Computed values

Within r2SCAN meta-GGA, ClCuMgP in No. 123 is found to have a volume of 17.3 A^3/atom.